DFT results

compound & case & method & remark & result \\
\hline
Si0.5Ge0.5(100)-(2×1):H with one H per dimer atom & C atom (in C5H5Mg; bonded to H, 2 C and Mg; one of 5 alike) of the adsorbed product of the step Si-H* + MgCp2 → Si-Mg(C5H5)* + CpH, adsorption density 0.82 nm⁻² & r²SCAN ΔSCF on r²SCAN+rVV10 geometries & not checked against measurements; one random arrangement of the alloy; the product may have lower forms & C 1s BE shift from Cp2Mg vapor (reference atom: C bonded to H, 2 C and Mg) -0.52 eV; initial-state term of the C 1s core-level shift versus C with H, 2 C and Mg neighbours in MgCp2 vapour 0.67 eV; screening-induced part of the C 1s core-level shift relative to the C bonded to H, 2 C and Mg in free MgCp2 molecules -1.19 eV \\
bare Re(0001) & C atom (in C3H9Si; bonded to 3 H and Si; one of 2 alike) of the adsorbed product of the step SiMe3(NMe2) → SiMe3* + NMe2*, coverage 0.95 per nm² & r²SCAN ΔSCF on r²SCAN+rVV10 geometries & not checked against measurements; the product may have lower forms & core-level C 1s binding-energy shift (relative to C bonded to 3 H and Si in gaseous SiMe3(NMe2), after adding the adsorbate-free surface's work function) -0.94 eV; initial-state contribution to ΔEB(C 1s), referred to the vacuum level by adding the adsorbate-free slab's work function, relative to the C site with one Si and 3 H neighbors in (CH3)3SiN(CH3)2(g) 1.49 eV; final-state contribution to the C 1s core-level shift relative to C bonded to 3 H and Si in gas-phase SiMe3(NMe2) (work function of the adsorbate-free surface added) -2.43 eV \\
hydroxylated monoclinic HfO2(-111), with 2.3 terminal OH and 2.3 bridging OH per nm² & C atom (bonded to 3 H and Al) of intact adsorbed AlMeCl2, coverage 0.76 per nm² & r²SCAN ΔSCF on r²SCAN+rVV10 geometries & not checked against measurements; a bond of the surface opens & core-level C 1s binding-energy shift (relative to C bonded to 3 H and Al in gaseous AlMeCl2) -2.60 eV; initial-state part of the C 1s shift (relative to C bonded to 3 H and Al in gaseous AlMeCl2) -1.62 eV; final-state (screening) part of the C 1s shift (relative to C bonded to 3 H and Al in gaseous AlMeCl2) -0.98 eV \\
Si(100)-(2×1) slab with one OH at the same end of every dimer in a row and one H at the opposite end & C atom (in C4H12O4Ti; bonded to 3 H and O; C-O 1.40 Å; one of 3 alike) of reacted Ti(OMe)4 (turned into C4H13O5Ti (with OH from the slab, on Si)), adsorption density 0.85 nm⁻² & r²SCAN ΔSCF on r²SCAN+rVV10 geometries & not checked against measurements; the surface is metastable, as it has a lower form; other products may be lower & core-level C 1s binding-energy shift (relative to C bonded to 3 H and O in gaseous Ti(OMe)4) -0.62 eV; initial-state part of the C 1s shift (relative to C bonded to 3 H and O in gaseous Ti(OMe)4) 0.51 eV; final-state (screening) part of the C 1s shift (relative to C bonded to 3 H and O in gaseous Ti(OMe)4) -1.13 eV \\
Ru(0001), with a full layer of H in fcc hollows & C atom (bonded to 3 F, and to Ru of the surface) of intact adsorbed CF3, coverage 0.99 per nm² & PBEsol ΔSCF on r²SCAN+rVV10 geometries & not checked against measurements; at best metastable, as a reacted form is lower & XPS chemical shift of C 1s vs. C bonded to 4 H in CH4(g) (adsorbate-free surface work function added) 3.53 eV \\
fluorinated bixbyite In2O3(111) surface (3.4 bridging F/nm²) & C atom (in C5H7O2; bonded to H and 2 C) of reacted acetylacetone (enol) (split into C5H7O2 (on In) and H (on O)), adsorption density 0.56 nm⁻² & HSE06 ΔSCF on r²SCAN+rVV10 geometries & not checked against measurements; other products may be lower & C 1s XPS chemical shift vs. C bonded to H and 2 C in the free acetylacetone (Hacac) molecule -0.61 eV \\
amorphous Al2O3 with 7.2 OH per nm² & C atom (in a molecule with no bond to the surface; bonded to 2 H, N and C; one of 2 alike) of intact adsorbed SiMe3(NEt2), coverage 0.90 per nm² & r²SCAN ΔSCF on r²SCAN+rVV10 geometries & not checked against measurements; one small patch, and a learned potential made the glass; the surface is metastable, as it has a lower form & core-level C 1s binding-energy shift (relative to C bonded to 2 H, N and C in gaseous SiMe3(NEt2)) -0.40 eV; initial-state part of the C 1s shift (relative to C bonded to 2 H, N and C in gaseous SiMe3(NEt2)) 0.50 eV; final-state (screening) part of the C 1s shift (relative to C bonded to 2 H, N and C in gaseous SiMe3(NEt2)) -0.90 eV \\
NH2- and NH-covered beta-phase Si3N4(0001) (6.0 and 6.0 per nm², respectively) & C atom (in C8H20N3W; bonded to N and 3 C; one of 2 alike) of the adsorbed product of the step N-W(NtBu)2(NMe2)* + NH3 → N-W(NtBu)2(NH2)* + HNMe2 (earlier: W(NtBu)2(NMe2)2 binds at N-H and loses NMe2 as HNMe2), adsorption density 0.67 nm⁻² & r²SCAN ΔSCF on r²SCAN+rVV10 geometries & not checked against measurements; the product may have lower forms & core-level C 1s binding-energy shift (relative to C bonded to N and 3 C in gaseous W(NtBu)2(NMe2)2) -0.84 eV; initial-state part of the C 1s shift (relative to C bonded to N and 3 C in gaseous W(NtBu)2(NMe2)2) -0.14 eV; final-state (screening) part of the C 1s shift (relative to C bonded to N and 3 C in gaseous W(NtBu)2(NMe2)2) -0.70 eV \\
hydroxylated wurtzite ZnO(10-10) with 3.0 terminal OH, 3.0 bridging OH and 3.0 H2O per nm² & C atom (in C2H6Al; bonded to 3 H and Al; one of 2 alike) of the adsorbed product of the step O-H* + AlMe3 → O-AlMe2* + CH4, adsorption density 0.75 nm⁻² & r²SCAN ΔSCF on r²SCAN+rVV10 geometries & not checked against measurements; the product may have lower forms & C 1s binding energy shift relative to C bonded to 3 H and Al in gas-phase trimethylaluminum -1.61 eV; initial-state C 1s binding-energy shift vs. C bound to 3 H and Al in gas-phase trimethylaluminum -0.70 eV; ΔEFS(C 1s) vs. C(3 H, Al) in AlMe3(g) -0.91 eV \\
gaseous isopropylamine (iPrNH2) & C atom (bonded to H, N and 2 C), isolated-molecule calculation & all-electron r²SCAN ΔSCF on r²SCAN+rVV10 geometries & - & C 1s core-level shift with respect to C bound to 4 H atoms in gaseous CH4 0.61 eV \\
α-cristobalite SiO2(101) with 4.9 single silanols per nm² & C atom (in C2H9N2Si; bonded to 3 H and N; one of 2 alike) of the adsorbed product of the step O-SiH(NMe2)2* + NH3 → O-SiH(NH2)(NMe2)* + HNMe2 (earlier: SiH(NMe2)3 binds at O-H and loses NMe2 as HNMe2), coverage 0.61 per nm² & PBEsol ΔSCF on r²SCAN+rVV10 geometries & not checked against measurements; the product may have lower forms & ΔBE(C 1s) vs. C bonded to 3 H and N in SiH(NMe2)3(g) -0.02 eV \\
Ge(100)-(2×1) slab with one OH at the same end of every dimer in a row and one H at the opposite end & C atom (in C9H21O3Ti; bonded to 3 H and C; one of 6 alike) of the adsorbed product of the step O-H* + Ti(OiPr)4 → O-Ti(OiPr)3* + iPrOH, adsorption density 0.78 nm⁻² & HSE06 ΔSCF on r²SCAN+rVV10 geometries & not checked against measurements; the product may have lower forms & core-level C 1s binding-energy shift (relative to C bonded to 3 H and C in gaseous Ti(OiPr)4) -0.66 eV \\
clean Pd(111) surface & C atom (in CH3; bonded to 3 H, and to Pd of the surface; one of 2 alike) of reacted InMe3 (split into CH3In (on Pd) and 2 × CH3 (on Pd)), adsorption density 0.95 nm⁻² & r²SCAN ΔSCF on r²SCAN+rVV10 geometries & not checked against measurements; other products may be lower & C 1s CLS (ref.: C bonded to 3 H and In in InMe3 gas, WF of adsorbate-free surface added) -1.18 eV; initial-state part of the C 1s shift (relative to C bonded to 3 H and In in gaseous InMe3, after adding the adsorbate-free surface's work function) 1.69 eV; final-state (screening) part of the C 1s shift (relative to C bonded to 3 H and In in gaseous InMe3, after adding the adsorbate-free surface's work function) -2.87 eV \\
bare anatase TiO2(101) & C atom (bonded to 3 H and Al; one of 2 alike) of intact adsorbed AlMe3, coverage 0.86 per nm² & r²SCAN ΔSCF on r²SCAN+rVV10 geometries & not checked against measurements & C 1s binding energy shift relative to C bonded to 3 H and Al in gas-phase trimethylaluminum -1.45 eV; initial-state C 1s binding-energy shift vs. C bound to 3 H and Al in gas-phase trimethylaluminum -0.29 eV; ΔEFS(C 1s) vs. C(3 H, Al) in AlMe3(g) -1.16 eV \\
(0001)-oriented 4H-SiC with a single OH attached to every outermost silicon atom & C atom (bonded to H, O and 2 C) of intact adsorbed AlMe2(OiPr), adsorption density 1.02 nm⁻² & HSE06 ΔSCF on r²SCAN+rVV10 geometries & not checked against measurements; an idealized termination & C 1s core-level shift with respect to C bound to H, O and 2 C in gas-phase dimethylaluminum isopropoxide -0.69 eV \\
AlN(0001) with 3/4 ML of F (1 ML = one per top-layer Al atom) & C atom (in C2H6In; bonded to 3 H and In, and to Al of the surface) of reacted InMe3 (split into C2H6In (on Al and F) and CH3 (on Al)), adsorption density 1.00 nm⁻² & HSE06 ΔSCF on r²SCAN+rVV10 geometries & not checked against measurements; the slab has an unscreened polarization field; other products may be lower & C 1s core-level shift (CLS) referenced to C with 3 H and one In as bonded neighbors in the free TMIn molecule 1.17 eV \\